Simulation summary

Mn5Si3-type Y5Si3 by r²SCAN+SOC → near-Fermi-level density of states (DOS, window half-width ≈ 0.4 eV) 0.564 states/eV per atom
scandium niobium silicide ScNbSi [#139], neutral missing niobium atom (V_{Nb}), calculated in a cell of 30 atoms by r2SCAN meta-GGA → near-Fermi-level density of states (DOS, window half-width ≈ 0.4 eV) 0.812 states/eV per atom
tungsten arsenide W2As3 [#12], lithium substitutional on tungsten (Li_{W}) (6-fold site), 1 out of 12 by HSE06 hybrid DFT → near-Fermi-level density of states (DOS, window half-width ≈ 0.4 eV) 0.260 states/eV per atom
zirconium gallium silicide Zr4GaSi [#97], lithium substitutional on gallium (Li_{Ga}), 1 out of 4 by DFT (PBEsol) → near-Fermi-level density of states (DOS, window half-width ≈ 0.4 eV) 0.902 states/eV per atom
La-Ni-Zn compound LaNi4Zn2 [#139], neutral nickel-on-zinc antisite (Ni_{Zn}), calculated in a cell of 28 atoms by r2SCAN meta-GGA → near-Fermi-level density of states (DOS, window half-width ≈ 0.4 eV) 0.890 states/eV per atom
tantalum iridium silicide TaIrSi [#62], lead substitutional on iridium (Pb_{Ir}), 1 out of 8 by HSE06 hybrid DFT → near-Fermi-level density of states (DOS, window half-width ≈ 0.4 eV) 0.299 states/eV per atom
Y-Pt-Al compound YPt2Al [#166], neutral aluminum-on-platinum antisite (Al_{Pt}), calculated in a cell of 32 atoms by optB86b-vdW → near-Fermi-level density of states (DOS, window half-width ≈ 0.4 eV) 0.479 states/eV per atom
Ca-Pt-Al compound Ca3Pt7Al2 [#12], neutral missing platinum atom (V_{Pt}) (7-fold site), calculated in a cell of 36 atoms by r²SCAN+SOC → near-Fermi-level density of states (DOS, window half-width ≈ 0.4 eV) 0.420 states/eV per atom
Zr2Nb2CN [P4mm], Hf substituting for Zr (next to 1 N), 25% Hf by DFT-LDA → near-Fermi-level density of states (DOS, window half-width ≈ 0.4 eV) 0.686 states/eV per atom
barium platinum sulfide Ba8Pt3S [#166], strontium substitutional on barium (Sr_{Ba}) (next to 2 Pt and 1 S), 3.12% Sr substitution by DFT (PBEsol) → near-Fermi-level density of states (DOS, window half-width ≈ 0.4 eV) 0.722 states/eV per atom
Zr-Sn compound Zr2Sn [#140], neutral boron interstitial (B_{i}), calculated in a cell of 24 atoms by HSE06 hybrid DFT → near-Fermi-level density of states (DOS, window half-width ≈ 0.4 eV) 0.428 states/eV per atom
vanadium hafnium tantalum carbide VHfTaC3 [#156] by r2SCAN meta-GGA → near-Fermi-level density of states (DOS, window half-width ≈ 0.4 eV) 0.353 states/eV per atom
Ta-Rh-Cu compound TaRhCu4 [#216] by r²SCAN+SOC → near-Fermi-level density of states (DOS, window half-width ≈ 0.4 eV) 0.387 states/eV per atom
Mn-Pt-Ni compound Mn5PtNi6 [#47], neutral missing nickel atom (V_{Ni}) (next to 8 Mn and 4 Ni), calculated in a cell of 24 atoms by BEEF-vdW → near-Fermi-level density of states (DOS, window half-width ≈ 0.4 eV) 0.937 states/eV per atom, spin polarization around the Fermi energy 17.32 %, total spin magnetic moment of the cell 42 μB, maximum local spin moment 3.520 μB
Au-In compound Au5In [#123], gallium substitutional on indium (Ga_{In}), 1 out of 4 by r2SCAN meta-GGA → near-Fermi-level density of states (DOS, window half-width ≈ 0.4 eV) 0.311 states/eV per atom
Pt2Ti2Se5Te3 [#156], antimony substitutional on tellurium (Sb_{Te}) (site 2 of 3), 1 out of 9 by rVV10 → near-Fermi-level density of states (DOS, window half-width ≈ 0.4 eV) 0.555 states/eV per atom, spin polarization around the Fermi energy 7.99 %, total spin magnetic moment of the cell 0.507 μB, maximum local spin moment 0.172 μB
Sb2AsS2 [C2/m], Ga substituting for As, 16.7% Ga by rVV10 → near-Fermi-level density of states (DOS, window half-width ≈ 0.4 eV) 0.058 states/eV per atom
V-Pd compound V2Pd [#227] by GAM → near-Fermi-level density of states (DOS, window half-width ≈ 0.4 eV) 1.073 states/eV per atom
barium indium antimonide BaIn4Sb2 [#12], neutral antimony interstitial (Sb_{i}), calculated in a cell of 28 atoms by DFT-LDA → near-Fermi-level density of states (DOS, window half-width ≈ 0.4 eV) 0.363 states/eV per atom
Ti2NbN3 [Immm], under -2% of biaxial strain in the (010) plane by DFT (PBEsol) → near-Fermi-level density of states (DOS, window half-width ≈ 0.4 eV) 0.405 states/eV per atom
W-Al compound WAl5 [#182], cobalt substitutional on tungsten (Co_{W}), 25% Co substitution by LDA+SOC → near-Fermi-level density of states (DOS, window half-width ≈ 0.4 eV) 0.328 states/eV per atom
platinum boride Pt2B [#70] by WC → near-Fermi-level density of states (DOS, window half-width ≈ 0.4 eV) 0.304 states/eV per atom
Nb2Ti2CN3 [#12] by r²SCAN+SOC → near-Fermi-level density of states (DOS, window half-width ≈ 0.4 eV) 0.332 states/eV per atom
Sr-Au-Zn-Sn compound Sr2Au3Zn4Sn [#115], neutral missing gold atom (V_{Au}) (4-fold site), calculated in a cell of 30 atoms by r²SCAN+D3(BJ)+SOC → near-Fermi-level density of states (DOS, window half-width ≈ 0.4 eV) 0.409 states/eV per atom